r²SCAN ΔSCF on r²SCAN+rVV10 geometries run on monoclinic HfO2(001) after amination, with bridge-bonded NH2 at 3.8 nm⁻² and bridge-bonded OH at 3.8 nm⁻², surface Hf atom (bonded to 5 O and N, and to O of the adsorbate; 1.2 Å below the adsorbate-free surface's top heavy atom) beside the adsorbed product of the step N-H* + MoO2Cl2 → N-MoO2Cl* + HCl, θ = 0.95 nm⁻² (remark: its lab check passed, but had no case like this; the surface is metastable, as it has a lower form; the product may have lower forms; less sure for a transition metal in a compound) finished: core-level Hf 4f7/2 binding-energy shift (relative to the substrate's own line) = -0.07 eV, initial-state part of the Hf 4f7/2 shift (relative to the substrate's own line) = -0.17 eV, final-state (screening) part of the Hf 4f7/2 shift (relative to the substrate's own line) = 0.10 eV